1. rhombohedral AgPbP (space group R3m, #160): PBEsol lowest optical phonon at the zone centre (negative if imaginary) 43.68 cm⁻¹